Simulation summary

When Hf2NbMo3 (R-3m) is calculated with DFT (r2SCAN), the D(E) averaged from about 0.4 eV below to about 0.4 eV above E_F is 0.674 states/eV per atom.

When v(Sc)× (next to 2 As, 3 Bi and 1 P) in Sc₄PAsBi₂ (P2/m, no. 10) (32-atom supercell, referenced to the pure elements) is calculated with hybrid DFT (HSE06) (remark: doubtful: it includes the strain energy of another functional's geometry), the ΔE_f is 3.62 eV.

When the (010) surface of Sc₃In₂Te₆ (C2/m, no. 12) (12.3 Å slab) is calculated with r²SCAN+rVV10+SOC, the vacuum work function is 5.09 eV.

We ran r²SCAN+rVV10 on Sb substituting for Te (site 2 of 2) in Cd3Zn3S4Te2 (P3m1) (1 in 8) and found that its substitution energy E_sub is 1.52 eV.

We ran DFT (r2SCAN) on MnCoSi₂ (C2/m, no. 12) and found that its θ_D^el is 652.5 K.

When In(P) in wurtzite-derived Mg₂PN₃ (1 of 8 replaced) is calculated with PET-OMat-S (machine-learned potential), the substitution energy E_sub is 7.07 eV.

When IrCuZn₆ (Pmm2, no. 25) is calculated with DFT (LDA), the D(E) averaged from about 0.4 eV below to about 0.4 eV above E_F is 0.291 states/eV per atom.

When ZnCd₃Hg₆S₄Te₆ (Pm, no. 6) is calculated with DFT (PBEsol), the Cd₂Hg₃S₂Te₃–Zn₂Hg₃S₂Te₃ mixing energy (R3m endmembers as reference) is -8.059 meV atom⁻¹.

When the (100) surface of MnFe₃Co (Imm2, no. 44) (3.6 Å slab) is calculated with DFT (r2SCAN) (remark: doubtful: it includes the strain energy of another functional's geometry), the γ_surf is 1.78 J/m².

When the (110) surface of Y₄CN (Imma, no. 74) (10.0 Å slab) is calculated with DFT (PBEsol), the vacuum work function is 2.79 eV.

When BaLaTe2 (R3m) is calculated with optB88-vdW, the D(E) averaged from about 0.4 eV below to about 0.4 eV above E_F is 0.544 states/eV per atom.

When Ba3NiO4 (R-3c) is calculated with hybrid DFT (HSE06), the theoretical widest gap in the density of states around E_F is 3.485 eV, the theoretical HOMO-LUMO energy gap ΔE_HL is 3.485 eV and the max. atomic spin moment m_s is 1.483 μ_B.